Calculated properties

We ran HSE06 on Cu2HgTiS4 [I-42m] and found that its calculated bandgap energy is 1.30 eV.

When CO2 [Pbcn, orthorhombic] (pressure: 2 GPa) is calculated with r2SCAN+D3(BJ), the calculated bandgap energy is 7.42 eV.

We ran mBEEF on MgHg2ZnTe4 [R3m, rhombohedral] (R3m configuration, 30% heteroatomic pairs) and found that its calculated bandgap energy is 0.19 eV.

When NbW3Se7Te [P3m1, trigonal] (+3% [1-100] uniaxial strain) is calculated with TM, the calculated bandgap energy is 0.00 eV.

We ran GLLB-SC on a 2D sheet of Ga2SeS and found that its calculated bandgap energy is 3.55 eV.

We ran HSE03 on In2B2PAs3 [Cm] (-1.5% biaxial strain in the (010) plane) and found that its calculated bandgap energy is 0.27 eV.

We ran HSE06 on Pt8GaGe2 [Immm] and found that its calculated bandgap energy is 0.00 eV.

We ran HSE06+D3 on HI3 [P21/m, monoclinic] (pressure: 6 GPa) and found that its calculated bandgap energy is 0.79 eV.